Relaxed structures from a DFT study of N on O's site next to Y on Zr's site in HfZrO4 (Pc); polar orthorhombic phase, Hf and Zr in alternate (001) planes, at a 3-fold site of O

They can include metastable forms, forms that only their symmetry keeps from distorting, and reference structures, such as a clean host or a free molecule. Many lattices were held, and may come from another functional. Learned potentials proposed many of the starting structures, and made any amorphous part.

A supercell with the defect (16 Hf, 1 N, 63 O, 1 Y and 15 Zr atoms), relaxed in r2SCAN:
96
Lattice="10.5309 0 -0.0159 -0.0154 5.0511 10.1562 5.2654 -10.1022 -0.008" pbc="T T T"
Hf 5.429 -8.945 0.003
Hf 10.698 -8.939 -0.005
Hf 8.088 -6.237 -0.005
Hf 10.703 -3.873 0.017
O 6.685 -5.323 1.241
O 11.964 -5.267 1.248
O 4.071 -4.898 1.232
O 6.732 -0.125 1.214
O 9.326 0.177 1.249
O 3.977 0.254 1.213
O 9.32 -4.863 1.264
O 1.401 -0.223 1.261
O 6.007 -2.997 1.72
O 3.297 -2.227 1.652
O 5.957 -7.993 1.833
O 11.204 -7.921 1.807
O 8.596 -7.196 1.841
O 13.863 -7.238 1.764
O 8.59 -2.168 1.811
O 11.24 -2.911 1.856
Zr 13.109 -3.897 2.435
Zr 5.113 -6.271 2.515
Zr 7.704 -3.889 2.489
Zr 10.378 -1.195 2.507
Zr 2.488 1.171 2.51
Zr 7.745 1.183 2.522
Zr 10.392 -6.215 2.553
Y 5.113 -1.22 2.555
O 6.501 -5.272 3.8
O 11.747 -5.055 3.813
O 3.872 -4.981 3.768
O 9.072 -4.845 3.83
O 1.254 -0.231 3.845
O 9.152 0.184 3.805
O 6.563 -0.115 3.864
O 3.886 0.298 3.866
O 12.413 -7.815 4.297
O 2.605 -2.815 4.344
O 7.015 -2.771 4.302
O 15.068 -7.266 4.359
O 9.837 -7.167 4.4
N 4.104 -2.443 4.38
O 9.864 -2.211 4.359
O 1.912 2.16 4.384
Hf 8.043 -6.253 5.061
Hf 13.329 -6.2 5.065
Hf 5.437 -3.955 5.071
Hf 10.579 -3.944 5.123
Hf 8.069 -1.152 5.056
Hf 5.474 1.213 5.066
Hf 10.692 1.178 5.066
Hf 2.815 -0.933 5.17
O 6.668 -5.254 6.339
O 11.913 -5.23 6.318
O 9.275 -4.871 6.337
O 14.55 -4.842 6.323
O 6.692 -0.193 6.34
O 9.307 0.183 6.332
O 11.913 -0.121 6.394
O 4.083 0.24 6.367
O 11.236 -2.84 6.782
O 5.926 -2.89 6.871
O 8.583 -2.189 6.854
O 0.657 2.192 6.898
O 5.965 2.168 6.883
O 3.299 2.897 6.897
O 8.569 2.896 6.877
O 3.262 -2.065 7.021
Zr 10.37 -6.249 7.611
Zr 15.608 -6.233 7.609
Zr 7.704 -3.859 7.623
Zr 12.987 -3.832 7.592
Zr 5.099 -1.192 7.629
Zr 10.361 -1.174 7.618
Zr 7.738 1.181 7.614
Zr 2.451 1.236 7.683
O 6.465 -5.227 8.886
O 11.738 -5.232 8.866
O 9.121 -4.857 8.852
O 14.361 -4.85 8.879
O 6.495 -0.194 8.885
O 11.726 -0.177 8.909
O 3.837 0.188 8.899
O 9.115 0.19 8.896
O 7.164 -2.868 9.447
O 12.403 -2.853 9.405
O 9.792 -2.2 9.412
O 1.864 2.209 9.442
O 7.169 2.198 9.408
O 4.526 2.848 9.392
O 9.796 2.867 9.448
O 4.551 -2.189 9.464
Hf 13.322 -1.19 10.113
Hf 5.439 1.165 10.125
Hf 2.799 3.905 10.134
Hf 8.05 3.89 10.142

A supercell with the defect (16 Hf, 1 N, 63 O, 1 Y and 15 Zr atoms), relaxed in HSE06:
96
Lattice="10.5309 0 -0.0159 -0.0154 5.0511 10.1562 5.2654 -10.1022 -0.008" pbc="T T T"
Hf 5.426 -8.939 0.013
Hf 10.695 -8.933 0.006
Hf 8.085 -6.242 0.006
Hf 10.699 -3.867 0.026
Hf 8.064 -1.167 -0.004
O 4.081 -4.908 1.241
O 6.743 -0.111 1.22
O 3.985 0.243 1.222
O 6.697 -5.311 1.252
O 11.974 -5.258 1.253
O 9.33 -4.871 1.274
O 1.412 -0.213 1.272
O 9.337 0.166 1.255
O 3.319 -2.25 1.635
O 6.028 -2.977 1.704
O 5.971 -7.976 1.82
O 11.216 -7.904 1.794
O 13.877 -7.254 1.752
O 8.609 -7.21 1.828
O 11.257 -2.893 1.84
O 8.606 -2.184 1.797
Zr 13.11 -3.901 2.435
Zr 5.111 -6.274 2.529
Zr 7.702 -3.886 2.499
Zr 10.377 -1.198 2.516
Zr 2.487 1.172 2.517
Zr 7.743 1.187 2.532
Zr 10.39 -6.216 2.563
Y 5.114 -1.222 2.567
O 6.482 -5.255 3.807
O 3.852 -4.994 3.77
O 11.726 -5.03 3.811
O 9.055 -4.858 3.836
O 9.141 0.172 3.808
O 1.247 -0.224 3.853
O 6.556 -0.101 3.868
O 3.874 0.293 3.872
O 12.402 -7.798 4.279
O 15.06 -7.28 4.343
O 2.638 -2.793 4.31
O 7.015 -2.762 4.288
O 9.858 -2.224 4.34
O 7.166 -7.928 4.355
O 9.827 -7.174 4.385
N 4.105 -2.446 4.364
Hf 8.037 -6.258 5.071
Hf 13.329 -6.207 5.077
Hf 5.435 -3.94 5.084
Hf 10.563 -3.945 5.135
Hf 8.066 -1.152 5.065
Hf 5.471 1.22 5.073
Hf 10.693 1.181 5.075
Hf 2.821 -0.938 5.181
O 6.678 -5.24 6.349
O 11.92 -5.219 6.322
O 9.281 -4.886 6.349
O 14.56 -4.852 6.33
O 6.706 -0.18 6.348
O 9.32 0.171 6.339
O 11.93 -0.107 6.402
O 4.098 0.224 6.371
O 11.248 -2.823 6.764
O 8.595 -2.207 6.839
O 5.939 -2.873 6.861
O 0.669 2.211 6.884
O 5.976 2.185 6.869
O 3.309 2.877 6.881
O 8.582 2.88 6.865
O 3.276 -2.085 7.006
Zr 10.364 -6.255 7.623
Zr 15.606 -6.233 7.617
Zr 7.703 -3.857 7.633
Zr 12.98 -3.832 7.6
Zr 5.092 -1.195 7.64
Zr 10.358 -1.176 7.625
Zr 7.733 1.184 7.624
Zr 2.446 1.242 7.695
O 6.448 -5.214 8.891
O 11.717 -5.219 8.87
O 9.101 -4.872 8.858
O 14.343 -4.863 8.88
O 6.475 -0.18 8.89
O 11.706 -0.164 8.913
O 3.817 0.174 8.901
O 9.096 0.176 8.899
O 7.154 -2.856 9.433
O 12.391 -2.841 9.386
O 4.54 -2.201 9.45
O 9.782 -2.212 9.395
O 1.851 2.221 9.429
O 7.156 2.213 9.389
O 4.512 2.832 9.372
O 9.785 2.855 9.431
Hf 13.319 -1.197 10.122
Hf 5.435 1.171 10.136
Hf 2.796 3.9 10.148

A supercell with the defect (16 Hf, 1 N, 63 O, 1 Y and 15 Zr atoms), relaxed in PBEsol:
96
Lattice="10.5309 0 -0.0159 -0.0154 5.0511 10.1562 5.2654 -10.1022 -0.008" pbc="T T T"
Hf 5.427 -8.944 0.002
Hf 10.698 -8.941 -0.005
Hf 8.089 -6.238 -0.006
Hf 10.701 -3.871 0.018
O 6.684 -5.321 1.248
O 4.072 -4.899 1.237
O 6.731 -0.124 1.222
O 3.978 0.25 1.223
O 11.963 -5.268 1.255
O 9.319 -4.864 1.273
O 1.401 -0.222 1.27
O 9.325 0.176 1.257
O 3.303 -2.231 1.648
O 6.012 -2.989 1.717
O 5.962 -7.987 1.83
O 11.209 -7.917 1.804
O 8.602 -7.201 1.838
O 13.869 -7.242 1.76
O 8.597 -2.175 1.806
O 11.246 -2.906 1.852
Zr 13.109 -3.9 2.43
Zr 5.11 -6.269 2.516
Zr 7.701 -3.891 2.487
Zr 10.376 -1.195 2.507
Zr 2.484 1.17 2.509
Zr 7.742 1.182 2.521
Zr 10.391 -6.214 2.553
Y 5.108 -1.221 2.56
O 6.499 -5.273 3.803
O 3.87 -4.978 3.771
O 11.745 -5.048 3.817
O 9.068 -4.846 3.834
O 1.251 -0.231 3.849
O 9.149 0.185 3.809
O 6.562 -0.117 3.866
O 3.885 0.3 3.869
O 12.412 -7.814 4.288
O 2.624 -2.806 4.325
O 7.017 -2.773 4.295
O 15.067 -7.263 4.353
O 9.837 -7.164 4.396
N 4.1 -2.447 4.371
O 9.861 -2.21 4.353
O 1.912 2.156 4.378
Hf 8.042 -6.254 5.061
Hf 13.328 -6.198 5.064
Hf 5.44 -3.95 5.069
Hf 10.571 -3.946 5.127
Hf 8.071 -1.153 5.056
Hf 5.476 1.214 5.065
Hf 10.692 1.179 5.066
Hf 2.816 -0.927 5.171
O 6.665 -5.254 6.348
O 11.909 -5.229 6.326
O 9.27 -4.876 6.347
O 14.547 -4.838 6.33
O 6.692 -0.191 6.346
O 9.308 0.182 6.34
O 11.912 -0.121 6.405
O 4.085 0.241 6.374
O 11.237 -2.836 6.78
O 5.932 -2.884 6.865
O 8.587 -2.194 6.852
O 0.661 2.198 6.894
O 5.97 2.173 6.88
O 3.303 2.891 6.894
O 8.573 2.892 6.871
O 3.265 -2.072 7.012
Zr 10.366 -6.249 7.611
Zr 15.602 -6.229 7.605
Zr 7.697 -3.86 7.623
Zr 12.982 -3.832 7.592
Zr 5.095 -1.191 7.626
Zr 10.359 -1.173 7.619
Zr 7.735 1.18 7.613
Zr 2.447 1.236 7.685
O 6.46 -5.228 8.89
O 11.735 -5.233 8.871
O 9.118 -4.856 8.856
O 14.357 -4.85 8.882
O 6.492 -0.196 8.887
O 11.722 -0.177 8.915
O 3.834 0.187 8.901
O 9.112 0.19 8.9
O 7.163 -2.87 9.441
O 12.402 -2.855 9.398
O 9.792 -2.199 9.407
O 1.864 2.207 9.44
O 7.168 2.196 9.401
O 4.524 2.849 9.385
O 9.795 2.868 9.438
O 4.55 -2.189 9.455
Hf 13.322 -1.191 10.112
Hf 5.439 1.166 10.123
Hf 2.8 3.907 10.133
Hf 8.05 3.888 10.142

A supercell with the defect (16 Hf, 1 N, 63 O, 1 Y and 15 Zr atoms), relaxed in RPBE:
96
Lattice="10.5309 0 -0.0159 -0.0154 5.0511 10.1562 5.2654 -10.1022 -0.008" pbc="T T T"
Hf 5.43 -8.948 -0.007
Hf 10.7 -8.944 -0.014
Hf 10.704 -3.874 0.006
O 6.671 -5.336 1.234
O 11.95 -5.279 1.247
O 4.057 -4.889 1.225
O 6.714 -0.144 1.214
O 9.311 0.188 1.246
O 3.967 0.261 1.212
O 9.306 -4.853 1.26
O 1.388 -0.236 1.255
O 5.986 -3.013 1.745
O 3.279 -2.213 1.669
O 11.193 -7.933 1.829
O 13.853 -7.23 1.783
O 8.576 -2.159 1.832
O 5.946 -8.006 1.855
O 8.585 -7.186 1.863
O 11.227 -2.925 1.878
Zr 13.103 -3.896 2.426
Zr 5.109 -6.268 2.501
Zr 10.39 -6.21 2.544
Zr 7.702 -3.894 2.478
Y 5.102 -1.221 2.546
Zr 10.375 -1.194 2.496
Zr 2.483 1.167 2.5
Zr 7.739 1.174 2.509
O 6.514 -5.291 3.788
O 11.763 -5.073 3.808
O 3.885 -4.965 3.757
O 9.084 -4.827 3.819
O 1.259 -0.242 3.828
O 9.158 0.199 3.796
O 6.564 -0.14 3.851
O 3.898 0.305 3.852
O 12.439 -7.844 4.313
O 7.031 -2.791 4.313
O 13.129 -2.832 4.345
O 15.09 -7.239 4.377
O 9.861 -7.145 4.417
N 4.1 -2.435 4.388
O 9.883 -2.187 4.375
O 1.936 2.133 4.406
Hf 8.072 -1.154 5.046
Hf 8.047 -6.252 5.052
Hf 13.33 -6.197 5.055
Hf 5.438 -3.958 5.056
Hf 10.588 -3.94 5.111
Hf 5.478 1.21 5.056
Hf 10.689 1.178 5.055
Hf 2.81 -0.925 5.156
O 6.656 -5.265 6.335
O 11.904 -5.239 6.316
O 9.264 -4.854 6.33
O 14.539 -4.828 6.321
O 6.674 -0.205 6.334
O 9.29 0.198 6.329
O 11.892 -0.137 6.389
O 4.067 0.258 6.364
O 11.227 -2.851 6.804
O 5.917 -2.897 6.883
O 8.572 -2.175 6.875
O 0.647 2.18 6.918
O 5.955 2.157 6.904
O 3.289 2.912 6.921
O 8.557 2.908 6.898
O 3.25 -2.053 7.039
Zr 10.368 -6.243 7.598
Zr 15.606 -6.228 7.597
Zr 7.701 -3.861 7.612
Zr 12.988 -3.834 7.585
Zr 5.095 -1.188 7.617
Zr 10.356 -1.17 7.609
Zr 7.735 1.176 7.602
Zr 2.446 1.23 7.668
O 9.135 -4.838 8.842
O 6.477 -5.242 8.874
O 11.752 -5.248 8.856
O 14.375 -4.835 8.87
O 6.508 -0.213 8.873
O 11.738 -0.193 8.9
O 3.85 0.206 8.888
O 9.128 0.206 8.887
O 12.425 -2.879 9.424
O 9.814 -2.18 9.427
O 7.193 2.172 9.428
O 4.552 2.875 9.411
O 7.184 -2.891 9.461
O 4.573 -2.168 9.477
O 1.886 2.185 9.456
O 9.819 2.89 9.464
Hf 8.075 -1.185 10.141
Hf 13.324 -1.188 10.102
Hf 5.442 1.163 10.115
Hf 2.802 3.907 10.119
Hf 8.051 3.89 10.132
